{"compound": "lithium-doped CuI containing 35 mol% CuBr, with a dopant concentration of 10^19.25 cm⁻³, grown at 250 °C and anion share 1", "method": "VASP (PBEsol with hybrid band edges)", "log10 of the holes per cm³": 18.64, "acceptor level [eV]": 0.181, "log10 of the compensating charge per cm³": 17.61}
{"compound": "Si grown at 1200 °C and doped with Ga to 10^19.8 cm⁻³", "method": "VASP (PBEsol with hybrid band edges)", "log10 of the holes per cm³": 19.80, "acceptor level [eV]": 0.0431, "supersaturation [eV]": -0.137}
{"compound": "(Be, Sb)-codoped GaAs (10^19.12 and 10^20.3 cm⁻³, respectively) grown at 1000 °C and an anion share of 0.38", "method": "VASP (PBEsol with hybrid band edges)", "log10 of the holes per cm³": 19.12, "log10 of the compensating charge per cm³": 15.99, "log10 of the solubility per cm³": 20.21, "supersaturation [eV]": -0.314}
{"compound": "Si–30% Ge alloy with Ga and P concentrations of 10^19.6 and 10^16 cm⁻³ respectively, grown at 900 °C under a hydrogen partial pressure of 10^0 bar and post-annealed at 625 °C", "method": "Our DFT code (r2SCAN)", "log10 of the holes per cm³": 19.60, "acceptor level [eV]": 0.0304, "log10 of the solubility per cm³": 20.50, "supersaturation [eV]": -0.383}